With hybrid DFT (HSE06), we obtain for Be2Ge2SbP3 (space group C2) a calculated E_gap of 1.05 eV. With hybrid DFT (HSE06), we obtain for SrPt3O6 (space group Cmmm) a calculated E_gap of 0.95 eV. With DFT (r2SCAN), we obtain for the (0001) surface of ilmenite AgSbO3 (space group R-3) an E_surf of 0.29 J/m2. With DFT (r2SCAN), we obtain for the ordered ZnSnAs0.5P1.5 (40-1) surface (space group C2, #5) an E_surf of 0.85 J/m2. Calculations on the spinel Sc2MgTe4 (111) surface with DFT (r2SCAN) yield an E_surf of 0.53 J/m2. With DFT (r2SCAN), we obtain for ordered GdI0.5Cl2.5 (space group Pm, #6) a calculated density of 4.43 g/cc, an energy relative to competing phases of 21 meV atom⁻¹ and an atomisation energy per atom of 4.39 eV/atom. With DFT (r2SCAN), we obtain for the CoFe4V (111) surface (space group P4/mmm, #123) a vacuum work function of 4.31 eV. With DFT (r2SCAN), we obtain for MnLaSi (space group P4/nmm, #129) a volume per atom of 22.2 Å3/atom. Calculations on beta-Zn2V2O7 (space group C2/m) with DFT (r2SCAN) yield a calculated density of 4.30 g/cc, an energy relative to competing phases of 23 meV atom⁻¹ and an atomisation energy per atom of 5.15 eV/atom. With anisotropic Eliashberg theory in r2SCAN, we obtain for Zn4Pd3 (space group Immm, #71) a Tc (anisotropic Eliashberg, r2SCAN, any SOC correction included) of 0.0 K. With the Wannier-Mott model (on r2SCAN's masses and permittivity), we obtain for CdAg2GeTe4 (space group I-4, #82) (remark: by the Wannier-Mott model) a calculated exciton binding energy Eb accounted for in the optical band gap of 0.00 eV. With DFT (r2SCAN), we obtain for 2H-NbSe2 a modulus of elasticity in shear of 19 GPa and a Young's modulus (Y) of 49 GPa. With DFT (r2SCAN), we obtain for the AuMgLi4 (10-13) surface (space group P6/mmm, #191) an E_surf of 0.64 J/m2. Calculations on MoTaTi (space group Cm, #8) (without spin polarization) with r2SCAN+rVV10 yield a calculated density of 10.84 g/cc, an atomisation energy per atom of 6.49 eV/atom and a DOS(EF) of 1.271 per eV per atom. Calculations on RhNiHf4 (space group F-43m, #216) with DFT (r2SCAN) yield a formation energy of -0.49 eV/atom. With DFT (r2SCAN), we obtain for PdRu3Nd2 (space group R-3m, #166) a calculated density of 10.33 g/cc, an energy relative to competing phases of 34 meV atom⁻¹ and a DOS(EF) of 0.49 per eV per atom. Calculations on the Bi2Zr3Sb (041) surface (space group Cmcm, #63) with r2SCAN+rVV10 yield a vacuum work function of 4.17 eV. With r2SCAN+U, we obtain for VO2(M1) (space group P21/c) (remark: the magnetic order is undecided) a site magnetic moment (max.) of 0.82 μB, a μ_0M_s of 0.39 T and a ferromagnetic stabilization energy relative to the lowest competing magnetic order of 0.0 meV per magnetic atom. Calculations on CdAg2SiTe2Se2 (space group C2, #5) with hybrid DFT (HSE06) yield a calculated E_gap of 1.27 eV. With r2SCAN+rVV10, we obtain for the TbS2 (110) surface (space group P4/nmm, #129) an E_surf of 0.71 J/m2. Calculations on Ba2Cu6P3 (space group P-6m2) with r2SCAN+rVV10 yield a formation energy of -0.48 eV/atom. With DFT (r2SCAN), we obtain for ZnPdSm (space group P-62m, #189) an average interband ε2 from 800 to 2500 nm of 42.6, a ⟨σ_abs⟩/V over the 700–1350 nm band for a small sphere in H₂O of 5.8 μm² per μm³ and a ⟨σ_abs⟩/V over the 400–700 nm band for a small sphere in H₂O of 21.1 μm² per μm³. With r2SCAN, with independent particles, we obtain for CuMgAs (space group F-43m, #216) a film k at 193 nm of 2.48 and a thin-film refractive index (n) at λ = 193 nm of 1.49. Calculations on NiAs-type BiNi with DFT (r2SCAN) yield a ratio of the second-largest to the largest principal plasma energy of 1, a flat-surface absorptance averaged over the solar spectrum of 32 %, a visible light transmission (VLT) at 200 nm film thickness of 0.00 %, a −Re(ε)/Im(ε) at a wavelength of 555 nm of 0.20, a reflectance (555 nm) of 52 % and a ΔR between polarizations at 555 nm of 20 points.